Calculated properties

tetragonal Cu2 In1 Ni1 (space group P4/mmm), neutral antisite Cu on the Ni sublattice (CuNi), simulation box of 32 atoms
functional: DFT (r2SCAN)
average outward displacement of the defect's nearest neighbors: 0.015 Å
largest displacement of a host atom: 0.028 Å

KAg3Cl6 (space group Cmmm)
functional: PET-MAD-S 1.6 (machine-learned potential)
V/N: 26.3 Å³/atom